According to DD-PBE0 on HSE06 geometries, Ga on N's site in wurtzite GaN (P63mc) (charge +1, spin 3/2, about C3v symmetry, nucleus: N with 4 Ga at 1.92 to 1.96 Å, 3.26 Å from the atom with the most spin, mean of 9 alike) has a ¹⁴N isotropic hyperfine coupling constant of 5.18 MHz, a dipolar hyperfine coupling T of ¹⁴N (A∥ = A_iso + 2T) of 1.30 MHz, a ¹⁴N NQCC of 0.46 MHz and an atomic spin population (Voronoi partitioning) of 0.074 electrons. At the optB88-vdW//r2SCAN+rVV10 level, bis(ethylbenzene)molybdenum adsorbed on a full inhibitor layer of butylphosphonic acid (bound by BuPO3H2 → PC4H10O3* + ½ H2; 5.4 per nm²) on bare W(110) (1.48 nm² cell) (remark: not checked against measurements) shows a molecular adsorption energy, E(surface + molecule) − E(surface) − E(molecule) of -0.89 eV. According to r2SCAN+rVV10, Si2H6 adsorbed on hydroxylated monoclinic HfO2(-111), with 2.3 terminal OH and 2.3 bridging OH per nm² (coverage 0.76 per nm², intact) (remark: not checked against measurements) has an adsorption energy E_ads (negative = exothermic) of -0.75 eV. According to binary-encounter-Bethe (BEB) theory on Hartree-Fock orbitals with an ωB97M-V threshold, gaseous CoEt(CO)3 (name: tricarbonyl(ethyl)cobalt) (remark: not checked against measurements; its ionization threshold is unsure; Hartree-Fock's electronic state may differ from DFT's) has a total ionisation cross section σ_ion for 8 eV electrons of 0.0787 Å², a total ionisation cross section σ_ion for 10 eV electrons of 0.464 Å², a total ionisation cross section σ_ion for 12 eV electrons of 0.919 Å², a total ionisation cross section σ_ion for 15 eV electrons of 1.74 Å², a total ionisation cross section σ_ion for 20 eV electrons of 3.89 Å² and a total ionisation cross section σ_ion for 30 eV electrons of 8.62 Å². At the RPBE//r2SCAN+rVV10 level, the reaction Mg(acac)* + Hacac(g) → Mg(acac)2* + H* (on O) at a top Mg atom (originally bonded to 5 O) on bare MgO(100) (1.41 nm² cell) (remark: not checked against measurements; a state may be metastable; crowded by its periodic images) shows a ligand-uptake reaction energy of -0.01 eV. At the r2SCAN+rVV10 level, the etch step (*O)2SiF2 + HF(g) + H2O(g) → (*O)SiF3 + *OH + H2O(g) (HF breaking the Si-O back bond, with H2O as the proton's relay) on α-quartz SiO2(0001) with 9.7 geminal silanols per nm² (1.44 nm² cell) (remark: this method missed its lab check on barriers; a better way to the gas may need less; a higher saddle may lie on the way; a lower path may exist; the saddle covers only a later part of the step) shows a largest cumulative energy rise from any state to a later one on the reaction and desorption pathway of 1.27 eV. According to r2SCAN-D4//ωB97X-D3(BJ), the gas-phase dissociative electron attachment e⁻ + Ga(allyl)2 → Ga(allyl)⁻ (rearranged) + allyl (remark: not checked against measurements) has a minimum energy thermochemically required for the reaction at 0 K of 0.39 eV. At the HSE06-D3(BJ)//r2SCAN+rVV10 with a ωB97M-V cluster correction level, the reaction SiCl2(g) → SiCl2* (addition to dangling bonds; the Si atom bridges the two sites) at the two atoms of one dimer (bare Ge and bare Ge) on otherwise chlorine-covered germanium (001)-(2×1) surface (surface supercell of 2.56 nm²) (remark: not checked against measurements) shows a ΔE_rxn from the separated reactants to the product of -1.84 eV. At the TASK on r2SCAN+rVV10 geometries level, a tetragonal PbTiO₃(001) thin film (space group P4mm) with platinum (001) top and bottom electrodes shorted together (17 cation planes thick, ending in PbO, fcc Pt strained to fit the film, single domain, with Ba in place of all the outermost cations at its top interface, polarized away from the top interface) (remark: not checked against measurements; an interface reacted) shows a through-thickness electric field in the film (positive along P, negative against it) of -2.2 MV/cm. At the harmonic transition-state theory on RPBE//rev-vdW-DF2 level, the reaction AlH(iPr-amd)* → Al(iPr-amd)* + H* on Al/Co-terminated CoAl(110) (iPr-amd: N,N'-diisopropylacetamidinate) (remark: the program warned about an electronic state) shows a log10(k1/s⁻¹), forward step, T = 200 °C of 13.0, a log10(k1/s⁻¹), forward step, T = 300 °C of 13.1, a log10(k1/s⁻¹), forward step, T = 400 °C of 13.1 and a log10 of the reverse rate coefficient in s⁻¹ per surface site at 300 °C, for unit coverages of the reacting species of 12.2. At the r2SCAN + Boltzmann transport level, fcc-Ir(111) + 1 C adatom/cell (slab supercell with a 102 Å² surface area per side) (remark: this method missed its lab check) shows a diffuse scattering fraction 1 - p (0 for specular scattering) of 0.697, a (ρ − ρ_bulk)·d per surface of a thick film of 4.09 μΩ cm nm, a diffuse scattering cross section per defect of 19.6 Å² and an increase in ρt over the clean surface, normalized to 1 defect per nm² of 1.15 μΩ cm nm. According to r2SCAN+rVV10//rev-vdW-DF2, SiCl₂I₂(ads) on CoSi₂(111) with Si termination (remark: the same calculation in rev-vdW-DF2 missed its lab check) has an E_ads (negative if bound) of -0.59 eV and a formation energy ΔEf with respect to gaseous HCl, SiH₄, HI and H₂ of -3.57 eV. At the PBEsol level, the 180° domain wall on (10-10) in R3c LiTaO3 (the X wall) (remark: not checked against measurements) shows a domain-wall energy of 77 mJ/m², a domain-wall migration barrier per unit area of 11.9 mJ/m² and a polarization change from one side of the DW to the other of 117.2 μC/cm2. At the r²SCAN level, a Ga atom (bonded to 4 O; 3.54 Å from the defect) at interstitial H (charge -1; as a hydroxyl; nearest metals Ga at 2.4 Å, Zn at 2.6 Å, In at 3.0 Å, Ga at 3.1 Å and Zn at 3.3 Å) in amorphous In-Ga-Zn oxide (In:Ga:Zn = 1:3:2) (remark: not checked against measurements; a learned potential made the glass; metals trap two of the electrons, and in HSE06 such forms are almost never as stable as charge +1; includes a lasting rearrangement of the glass; without the cell's charged background, about 0.2 eV higher per unit of positive charge; with the core hole its sign may differ) shows a Ga 1s BE shift (initial state only) vs. mean Ga BE of the defect-free film of -0.18 eV and a Ga 1s BE shift (initial state only, same atom, defective minus pristine) of 0.12 eV. At the a collision-limit estimate on ωB97M(2)//PBE0-D3(BJ) level, the gas-phase reaction Lu(OiPr)3 → Lu(OiPr)2 + OiPr (remark: not checked against measurements) shows a log10 k∞ (s⁻¹), upper bound, 200 °C of -30.3, a log10 k∞ (s⁻¹), upper bound, 300 °C of -21.8 and a log10 k∞ (s⁻¹), upper bound, 400 °C of -15.7. At the r2SCAN+rVV10 level, a free-standing Hf₀.₅Zr₀.₅O₂ slab (parent phase: tetragonal P42/nmc, orientation: (101), cation layers: 5) (indexed with a = 3.6 Å, b = 3.6 Å, c = 5.2 Å, alternating Hf/Zr layers, coverage of 1 H₂O per 45 Å² surface cell on each side) (remark: not checked against measurements; sensitive to the arrangement of H; the k-mesh can miss a band edge) shows an IP (surface with the higher vacuum level) of 6.93 eV, an ionisation energy on the lower-vacuum-level side of 6.89 eV, an electron affinity of the surface with the higher vacuum level of 2.32 eV, an EA (lower-vacuum-level face) of 2.27 eV and a calculated band gap Eg (counting any surface states) of 4.62 eV. At the LDA on rescaled PBEsol geometries level, the (2 1̄ 1) facet of ruthenium monoaluminide (Pm3̄m) (unreconstructed, vicinal to Al-ended (100), lowest-energy edge termination in PBEsol at midway chemical potentials, whose least coordinated atom is Al with 6 neighbours, stoichiometric) (remark: not checked against measurements) shows a surface energy σ (chemical potentials midway between the pure elements' limits) of 2.15 J m-2. At the r2SCAN+rVV10 level, one Ar atom in amorphous Al2O3 (at one cell's lowest site, centred 2.48 Å from the nearest atom of the undisturbed glass, closest contact Ar to O 2.66 Å, at rest) (remark: a learned potential made the glass; bonds of the glass change; counted from a lower form of the glass) shows a Bader topological charge of Ar of -0.05 e, a maximum atomic displacement of the glass of 1.36 Å and a deformation energy of the glass of 0.26 eV. At the LAK on r2SCAN geometries level, an O atom (bonded to 2 In and 2 Zn at 1.99 to 2.22 Å) in amorphous In-Ga-Zn oxide (In:Ga:Zn = 5:1:6) (defect-free, quenched sample 4) (remark: such values missed their lab check; a learned potential made the glass) shows a ¹⁷O quadrupole coupling constant (C_Q) of 1.33 MHz. According to HISS + transition-state theory with a kT/h prefactor, a Si dangling bond (backed by three Si, a centre of the Pb family) near the interface of Si2N2O on Si(001) (0.8 Å into the Si from interface 1, total charge 0, reaction: Si-H + H2O → Si-OH + H2) (remark: one path at one site in one model; the bonds that change differ from those named; not checked against measurements) has an order of magnitude, log10(k/s⁻¹), of the forward rate with zero-point vibrational energy correction at 125 °C of -15.1, an order of magnitude, log10(k/s⁻¹), of the forward rate with zero-point vibrational energy correction at 400 °C of -3.4, a log10(k_reverse [s⁻¹]) at 125 °C, incl. ZPE of -18.5 and a log10(k_reverse [s⁻¹]) at 400 °C, incl. ZPE of -5.4. According to LAK, CaCd₂ (Imma) (r²SCAN geometry, a < b < c setting) has a (ρ₀λ)_a, constant mean free path of 15.6 ×10⁻¹⁶ Ω m², a ρλ along the b axis at constant λ of 14.6 ×10⁻¹⁶ Ω m², a c-axis ρ₀λ figure of merit in the constant-mean-free-path approximation of 14.3 ×10⁻¹⁶ Ω m² and a resistivity-mean free path product ρλ in the constant-λ approximation (from the orientationally averaged conductivity) of 14.8 ×10⁻¹⁶ Ω m². At the TASK level, an O vacancy with 2 N in place of 2 O beside it near the interface of amorphous Al2O3 on bixbyite In2O3(001) (0.0 Å deep in bixbyite-phase In₂O₃, relative to interface 1) (remark: one site in one model; a metastable level in HSE06; the defect moves or rebonds away from this site; includes a wider rearrangement of the stack; the same calculation in HSE06 missed its lab check) shows a +2/+1 ionization level above the VBM of bixbyite In₂O₃ of 2.25 eV and a +1/0 ionization level above the VBM of bixbyite In₂O₃ of 0.96 eV. According to r2SCAN+rVV10, Hf(NMe2)4 adsorbed on 4H-SiC(0001), with one OH on each top Si atom (not dissociated, surface concentration 1.02E14 cm-2) (remark: an idealized termination; at best metastable, as a reacted form is lower in r2SCAN+rVV10) has a Q_Bader(adsorbate), net of 0.15 e and a ΔE_vac on adsorption of -0.46 eV. At the rev-vdW-DF2 level, the Rh(CH₂CHCHCH₂) adsorbate on Rh(111) shows a minimum Rh-Rh bond length between adsorbate and surface of 2.42 Å, a shortest C-Rh distance (adsorbate C, surface Rh) of 2.19 Å, a longest C-C bond length in the adsorbate of 1.47 Å and a longest Rh–C bond in the adsorbed species of 2.15 Å.